First-principles data

Formula  Symmetry  System  Theory  Remark  Result
HfF4(100) with one added HfF4 unit  -  ligand transfer F* + TiCl4 → Cl* + TiFCl3, which hands Cl to the added Hf atom (originally bonded to 6 F), 1.52 nm² cell  r²SCAN+rVV10  not checked against measurements  adsorption energy before reaction (negative if bound) -1.15 eV; ΔE_rxn (separated reactants → separated products) 0.05 eV; energy change from the separated reactants to the products as adsorbed, desorption not included -1.04 eV; energy to desorb the gaseous product 1.09 eV
bulk ZrF4  C2/c  etch reaction ZrF4(s) + 3 HCl(g) → ZrFCl3(g) + 3 HF(g)  HSE06-D3(BJ)//r²SCAN+rVV10  only r2SCAN+rVV10 has a lab check's verdict  overall reaction energy per atom removed 2.72 eV
TiCl4 on an initially clean (110) surface of InP  -  coverage 0.68 per nm², intact  rev-vdW-DF2//r²SCAN+rVV10  the same calculation in r2SCAN+rVV10 missed its lab check  E_slab+ads − E_slab − E_ads,free -1.01 eV
amorphous Al2O3 between TiN(001) electrodes with 5.2 more O per nm²  -  N atom (bonded to 5 Ti at 2.07 to 2.20 Å; in the electrode's outer plane) in a stack  r²SCAN ΔSCF  atoms' shifts narrowly missed their lab check; one small model of the interface; the stack has a lower, rebuilt form  N 1s core-level binding energy referenced to EF and calibrated against one experimental peak 396.43 eV; N 1s binding energy shift relative to the average peak position in the electrode interior -0.86 eV
Si0.5Ge0.5(100)-(2×1) with one H per dimer atom, after substituting Cl for 1.6 H per nm²  -  1.23 nm² cell  r²SCAN+rVV10  from a provisional projection; one random arrangement of the alloy  mean back-bond ICOHP before the modification step for surface silicon that takes up 1 added Cl (only bonds to germanium and silicon that remain intact) -5.32 eV; average ICOHP of intact back bonds to Ge and Si after modification, for surface Si bonded to 1 added Cl -5.31 eV
amorphous Ga-Zn oxide (Ga:Zn = 5:1)  -  Ga atom (neighbours O at 1.82, 1.85 and 1.86 Å; H at 1.60 Å; nearest metal Zn at 3.10 Å; 1.6 Å from the defect) at an O vacancy holding one H (charge +1; as H on metal; the missing O was bonded to 2 Ga and 2 Zn; nearest metals Ga at 1.9 Å, Zn at 2.0 Å, Zn at 2.3 Å, Ga at 2.4 Å and Ga at 3.2 Å)  HSE06 ΔSCF on r²SCAN geometries  not checked against measurements; a learned potential made the glass; without the cell's charged background, about 0.2 eV higher per unit of positive charge  ΔEB(Ga 2p) with respect to the pristine-film Ga average 0.28 eV
normal spinel magnesium aluminium oxide  -  Mo_{Mg}  DD-RSH-CAM  -  d_min(Mo–O), q = +4 1.73 Å; Δr(Mo) from the lattice site, q = +4 0.00 Å; d_min(Mo–O), q = +3 1.81 Å; Δr(Mo) from the lattice site, q = +3 0.01 Å; d_min(Mo–O), q = +2 1.89 Å; Δr(Mo) from the lattice site, q = +2 0.00 Å
the gas-phase reaction SiH3(CF3) → SiH3 + CF3  -  -  a collision-limit estimate on PBE0-D3(BJ)  not checked against measurements  upper-bound log10 k(p→∞) at 200 °C, with k in s⁻¹ -18.1; upper-bound log10 k(p→∞) at 300 °C, with k in s⁻¹ -11.7; upper-bound log10 k(p→∞) at 400 °C, with k in s⁻¹ -7.3
gas-phase dissociation TeCl(OMe)⁺ → TeCl + OCH3⁺ (rearranged)  -  -  ωB97M-V//ωB97X-D3(BJ)  not checked against measurements  ΔE_diss(0 K) 0.96 eV
reaction Mo(cyclo[C(CHCH3)CHCHCHCH])(EtCp)* → Mo(EtCp)* + cyclo[C(CHCH3)CHCHCHCH]* on Mo(110)  -  -  r²SCAN+rVV10//rev-vdW-DF2  the same calculation in rev-vdW-DF2 missed its lab check  activation energy (Ea) relative to the adsorbed reactant state 0.60 eV
interstitial H in amorphous In-Ga-Zn oxide (In:Ga:Zn = 1:1:4)  -  mean over samples  HSE06 (relaxed in HSE06)  a learned potential made the glass; not checked against measurements; the RPA puts such levels lower in energy  Ec − E(+1/-1) between the ground-state sites of the two charge states (q = -1: hydride only) -0.77 eV
CH2N on Ir(111)  -  -  rev-vdW-DF2  -  nearest-neighbour C_ads–Ir_surf distance 2.16 Å; nearest-neighbour N_ads–Ir_surf distance 2.01 Å; C–H bond distance in the adsorbate 1.09 Å; C–N bond distance in the adsorbate 1.38 Å
LuSi  Cmcm  (111) top surface, current in that plane and perpendicular to [1-10], single crystal with fully diffuse surfaces  r²SCAN + a Boltzmann size-effect model  not checked against measurements; its bulk resistivity comes from a calculation that missed its lab check  resistivity at 295 K for a film thickness of 5 nm 59.1 micro-ohm cm; resistivity at 295 K for a film thickness of 10 nm 45.1 micro-ohm cm; resistivity at 295 K for a film thickness of 20 nm 37.3 micro-ohm cm
PCl3 on an initially clean (110) surface of NiAl  -  coverage 1.08 per nm², intact  rev-vdW-DF2  the same calculation in r2SCAN+rVV10 missed its lab check; at best metastable, as a reacted form is lower in r2SCAN+rVV10  E_slab+ads − E_slab − E_ads,free -1.12 eV
the gas-phase protolysis Ru(C2H5)Cp(CO)2 + HN(CH3)2 → Ru(N(CH3)2)Cp(CO)2 + C2H6  -  -  transition-state theory with Eckart tunneling on ωB97M-V//ωB97X-D3(BJ)  this method missed its lab check on rates  log10 of the fraction of collisions leading to reaction at 100 °C (high-pressure limit) -36.9; log10 of the fraction of collisions leading to reaction at 200 °C (high-pressure limit) -30.5; log10 of the fraction of collisions leading to reaction at 300 °C (high-pressure limit) -26.2; log10 of the fraction of collisions leading to reaction at 400 °C (high-pressure limit) -23.2
gas-phase dissociation AlMePh⁻ → AlMe + Ph⁻  -  -  ωB97M-V//ωB97X-D3(BJ)  not checked against measurements  ΔE_diss(0 K) 2.28 eV
CuAl  C2/m  anti-site disordering, long-range order parameter 0.76, where 1 is ordered and 0 random  LDA on PBEsol geometries  -  electronic density of states at the Fermi energy, N(EF) 0.22 states/(eV atom); energy per atom relative to the perfect crystal 0.077 eV/atom
gaseous InMe3(NH3)  -  name: amminetrimethylindium  ωB97M-V without VV10//ωB97X-D3(BJ)  -  molecular dipole moment 4.11 D
amorphous SiO2 with 4.1 OH per nm²  -  band of the antisymmetric Si-O stretch of O bonded to two Si (one mode per cell) at the reacting site after the step O-H* + SiCl4 → O-SiCl3* + HCl, 1.5 nm² cell  PBEsol  not checked against measurements; one small patch, and a learned potential made the glass; the product may have lower forms; rough, from few k-points  infrared intensity per cell, sum of the two in-plane polarizations 310 km/mol
Cu2O(100) with bridging OH at an areal density of 5.6/nm², standing in for copper's native oxide  -  reaction O-[C6H11]* + Hf(NMe2)4 → O-Hf(NMe2)3* + [C6H11]NMe2 (Hf(NMe2)4 = tetrakis(dimethylamido)hafnium) at a full inhibitor layer of 3-hexyne (bound by hexyne + H* → C6H11*; 2.8 per nm²), less one molecule per cell,, 1.43 nm² cell, gas at 10 Pa  transition-state theory on optB88-vdW//r²SCAN+rVV10  not checked against measurements; an unconfirmed saddle; with estimated vibrations  base-10 logarithm of the unimolecular rate constant from the adsorbed state in s⁻¹ at 250 °C -7.6
Al5W  P6322  W on Al's site paired with one Al vacancy  r²SCAN + transition-state theory with r²SCAN vibrations  this method missed its lab check on diffusion in compounds; a lower path may exist  log10 Dd ∥ c (defect diffusivity in cm²/s, T = 300 °C) -23.0
one Li atom on free-standing graphene with a 21.8° tilt boundary of pentagons and heptagons  -  where it lands, in a periodic sheet of 96 atoms  r²SCAN+rVV10  -  work function of the atom-bearing side 3.61 eV
Nb(110) with 0.8 F/nm² on the terrace  -  etch step *NbF + *F → NbF2(g) (the Nb is an adatom, and takes F from the terrace), 1.23 nm² cell  rev-vdW-DF2//r²SCAN+rVV10  not checked against measurements; a higher saddle may lie on the way; the open-shell product is less sure  Ea,overall (largest rise from any state to a later one, incl. desorption) 4.59 eV
oxygen vacancy (V_O) in low-density amorphous InGaZnO4 (ρ = 5.24 g/cm³)  -  168-atom sample no. 3  HSE06 (relaxed in HSE06) + transition-state theory with r²SCAN prefactors  a learned potential made the glass; not checked against measurements; corrected for the glass's own relaxation  log₁₀(D / cm² s⁻¹) at 100 °C for EF = E_CBM, including trapping at q = 0 -23.5; log₁₀(D / cm² s⁻¹) at 200 °C for EF = E_CBM, including trapping at q = 0 -18.3; log₁₀(D / cm² s⁻¹) at 300 °C for EF = E_CBM, including trapping at q = 0 -14.9; log₁₀(D / cm² s⁻¹) at 400 °C for EF = E_CBM, including trapping at q = 0 -12.6
gaseous Ru(tBu-dad)  -  name: (1,4-di-tert-butyl-1,4-diazabutadiene)ruthenium  ωB97X-D3(BJ)  a ground state's spin is unsure  distance from the ruthenium centre to a ligand nitrogen atom 1.891 Å; bond angle ∠(N–Ru–N) 83 °
polar orthorhombic ZrO2 (space group 29) with cation-site Bi at 6.25% and compensating O vacancies on 1.56% of the O sublattice  -  stress-free, one quasi-random Zr30Bi2O63 cell, single domain, axis 1 the long one and 3 along the polarization as counted from fluorite  r²SCAN  not checked against measurements  C44 81 GPa; C55 73 GPa; C66 105 GPa
anatase (titanium(IV) oxide)  -  Al_{Ti}-v_{O} pair, charge +2, spin 1/2, about C1 symmetry, nucleus: Al with 5 O at 1.77 to 1.86 Å, part of the defect, 5.69 Å from the atom with the most spin  HSE06  the defect's images may have set the spin's place; the isotropic part lacks core polarization  smallest-magnitude principal value of the ²⁷Al hyperfine tensor 0.01 MHz; principal ²⁷Al hyperfine coupling of second-largest magnitude -0.24 MHz; ²⁷Al principal hyperfine constant Aii (largest in magnitude) -0.25 MHz
polar orthorhombic (Pca21) HfO2 with Pr on 6.25% of the cation sites and compensating vacancies on 1.56% of the O sites  -  stress-free, one quasi-random Hf30Pr2O63 cell, single domain, axis 1 the long one and 3 along the polarization as counted from fluorite  r²SCAN  not checked against measurements  e33 piezoelectric coefficient -1.38 C m⁻²; e31 piezoelectric coefficient -1.85 C m⁻²; e32 piezoelectric coefficient -1.54 C m⁻²; e15 piezoelectric coefficient -0.35 C m⁻²; e24 piezoelectric coefficient 0.57 C m⁻²
the reaction CH2CHCH2* → CH2CHCH* + H* on Si-terminated MnP-type RhSi(011) (axes b < a < c)  -  -  harmonic transition-state theory on rev-vdW-DF2  this method missed its lab check on barriers  base-10 logarithm of the forward reaction rate constant in s⁻¹ at 200 °C 3.6; base-10 logarithm of the forward reaction rate constant in s⁻¹ at 300 °C 5.2; base-10 logarithm of the forward reaction rate constant in s⁻¹ at 400 °C 6.3; log10 of the reverse rate constant in s⁻¹ at 300 °C, per site at unit coverages 6.1
a shorted capacitor of tetragonal (P4mm) PbTiO3 (001) between RuO2-ended SrRuO3(001) electrodes  -  17 cation planes thick, ending in PbO, cubic perovskite SrRuO3 strained to fit the film, abrupt single-domain model, with Sr in place of all the outermost cations at its top interface, polarized toward the top interface, planes counted from the interface that the polarization points away from  r²SCAN+rVV10  not checked against measurements  avg. cation Bader charge, cation plane no. 13 1.44 e; avg. cation Bader charge, cation plane no. 14 2.32 e; avg. cation Bader charge, cation plane no. 15 1.43 e; avg. cation Bader charge, cation plane no. 16 2.28 e; avg. cation Bader charge, cation plane no. 17 1.62 e
β-Si3N4(0001) with 6.0 OH and 6.0 NH per nm²  -  etch step (*N)2(*NH)SiF + HF(g) → (*N)(*NH)SiF2 + *NH (HF breaking the Si-N back bond (to *N)), 1.50 nm² cell  HSE06-D3(BJ)//r²SCAN+rVV10 with a ωB97M-V cluster correction  not checked against measurements; the surface is metastable, as it has a lower form  reactant adsorption energy (negative if bound) -0.47 eV; product energy relative to the separated reactants 0.21 eV
4H-SiC  P63mc  Cu on Si's site, on the hexagonal site of Si, net spin 2 μB at charge +1 and 3 μB at charge 0  HSE06  the spin is unsure  (0/+) charge transition level above the VBM 0.08 eV; donor ionization energy (0/+) 3.06 eV